Calculated properties

formula & symmetry & case & method & remark & top optical phonon [cm⁻¹] \\
\hline
PNO & I212121 & -0.8% uniaxial strain along [100] & DFT (PBEsol) & without LO-TO splitting & 1249 \\
CsScCdCl6 & P312 & - & DFT (PBEsol) & without LO-TO splitting & 308 \\
Ga3AlSb4 & Amm2 & ε_[001] = -1.2%, uniaxial & DFT (PBEsol) & without LO-TO splitting & 320 \\
SiBr4 & I-42m & at p = 1 GPa & rVV10 & without LO-TO splitting & 443 \\
NbIr2 & I4/mmm & - & BLYP & without LO-TO splitting & 152 \\
Al2SeS & Pmn2_1 & - & DFT (r2SCAN) & without LO-TO splitting & 478 \\
VRu2 & Immm & ε_biax = -0.8% in the (100) plane & MACE-MPA-0 (machine-learned potential) & without LO-TO splitting & 194 \\
NaCuO & I4/mmm & - & DFT (PBEsol) & without LO-TO splitting & 605 \\
Ti5Pd & P4/mmm & - & DFT (r2SCAN) & without LO-TO splitting & 270 \\
NbIrCuAl & F-43m & - & DFT (r2SCAN) & without LO-TO splitting & 285 \\
PbClI & P3m1 & on the lattice of CaClI & rVV10 & without LO-TO splitting & 172 \\
Y3Zn2CdIn6 & C2/m & +2% uniaxial strain along [010] & PET-OMAD-S (machine-learned potential) & without LO-TO splitting & 184 \\